Computed values

According to DFT-r2SCAN, BaPd6Sb4 in P-6m2, No. 187 has a ħω_p of 3.83 eV, an rms Fermi velocity ⟨v_F²⟩^(1/2) of 5.08 ×10⁵ m/s, a bulk resistivity × electron mean free path of 18.1 ×10⁻¹⁶ Ω m², a smallest intraband plasma frequency of 3.51 eV, a Drude plasma energy (maximum over directions) of 4.40 eV and a figure of merit ρλ along the optimal transport axis of 13.8 ×10⁻¹⁶ Ω m².